When a Zn atom (bonded to 4 O; 2.74 Å from the defect) at interstitial H (charge -1; as a hydroxyl; nearest metals Zn at 2.3 Å, Zn at 2.4 Å, Zn at 2.5 Å, Ga at 2.5 Å and Zn at 2.7 Å) in a-GaZnO (Ga:Zn = 1:5) is calculated with r2SCAN meta-GGA (remark: not checked against measurements; a learned potential made the glass; metals trap two of the electrons, and in HSE06 such forms are almost never as stable as charge +1; includes a lasting rearrangement of the glass; without the cell's charged background, about 0.2 eV higher per unit of positive charge; with the core hole its sign may differ), the initial-state Zn 1s binding-energy shift (relative to its element's mean in the defect-free film) is -0.20 eV and the initial-state Zn 1s binding-energy shift (relative to the same atom without the defect) is 0.03 eV.
We ran r2SCAN meta-GGA on a Zn atom (bonded to 4 O; 3.67 Å from the defect) at an O vacancy holding one H (charge -1; as H on metal; the missing O was bonded to 1 Ga and 3 Zn; nearest metals Ga at 1.7 Å, Zn at 1.9 Å, Zn at 2.1 Å, Zn at 2.3 Å and Ga at 3.5 Å) in a-GaZnO (Ga:Zn = 1:2) (remark: not checked against measurements; a learned potential made the glass; metals trap two of the electrons, and in HSE06 such forms are almost never as stable as charge +1; without the cell's charged background, about 0.2 eV higher per unit of positive charge; with the core hole its sign may differ) and found that its initial-state Zn 1s binding-energy shift (relative to its element's mean in the defect-free film) is 0.26 eV and its initial-state Zn 1s binding-energy shift (relative to the same atom without the defect) is -0.04 eV.
We ran r2SCAN meta-GGA on a Zn atom (bonded to 4 O; 2.52 Å from the defect) at interstitial H (charge -1; as a hydroxyl; nearest metals Zn at 2.2 Å, Zn at 2.3 Å, Zn at 2.4 Å, Zn at 2.5 Å and Zn at 2.8 Å) in a-GaZnO (Ga:Zn = 1:1) (remark: not checked against measurements; a learned potential made the glass; metals trap two of the electrons; includes a lasting rearrangement of the glass; without the cell's charged background, about 0.2 eV higher per unit of positive charge; with the core hole its sign may differ) and found that its initial-state Zn 1s binding-energy shift (relative to its element's mean in the defect-free film) is 0.11 eV and its initial-state Zn 1s binding-energy shift (relative to the same atom without the defect) is -0.14 eV.
We ran r2SCAN meta-GGA on a Zn atom (bonded to 4 O; 3.03 Å from the defect) at interstitial H (charge -1; as H on metal; nearest metals Zn at 1.7 Å, In at 1.8 Å, Zn at 2.7 Å, Zn at 2.8 Å and Zn at 3.0 Å) in amorphous phase of In-Ga-Zn-O with 2:1:3 cation stoichiometry (remark: not checked against measurements; a learned potential made the glass; usually not the lowest form at this charge; includes a lasting rearrangement of the glass; without the cell's charged background, about 0.2 eV higher per unit of positive charge; with the core hole its sign may differ) and found that its initial-state Zn 1s binding-energy shift (relative to its element's mean in the defect-free film) is -0.44 eV and its initial-state Zn 1s binding-energy shift (relative to the same atom without the defect) is -0.17 eV.
We ran r2SCAN meta-GGA on a Zn atom (bonded to 4 O; 1.91 Å from the defect) at an O vacancy (charge +2; the missing O was bonded to 2 Ga and 1 Zn; nearest metals Ga at 1.8 Å, Zn at 1.9 Å, Ga at 2.7 Å, In at 3.1 Å and Zn at 3.1 Å) in amorphous phase of In-Ga-Zn-O with 1:3:6 cation stoichiometry (remark: not checked against measurements; a learned potential made the glass; without the cell's charged background, about 0.2 eV higher per unit of positive charge; with the core hole its sign may differ) and found that its initial-state Zn 1s binding-energy shift (relative to its element's mean in the defect-free film) is 0.27 eV and its initial-state Zn 1s binding-energy shift (relative to the same atom without the defect) is 0.23 eV.